DFT results

1. ZnNa2O2 (No. 14): GGA-PBE O-site bond distance averaged over the first neighbor shell 2.016 Å